| compound | symmetry | system | method | isotropic ¹⁷O HFCC [MHz] | ¹⁷O anisotropic hfi parameter (A∥ − a)/2 [MHz] | oxygen-17 quadrupole coupling constant (QCC) [MHz] | Voronoi atomic spin population ρ [electrons] |
|---|---|---|---|---|---|---|---|
| HfZrO4 | Pc | Al on Zr's site next to W on Hf's site, polar orthorhombic phase, Hf and Zr in alternate (001) planes, charge -1, spin 1, about C1 symmetry, nucleus: O with 1 W at 2.05 Å, 1 Al at 2.08 Å, 1 Zr at 2.11 Å and 1 Hf at 2.24 Å, 2.05 Å from the atom with the most spin | DD-PBE0 on HSE06 geometries | 1.02 | 2.53 | -2.45 | 0.059 |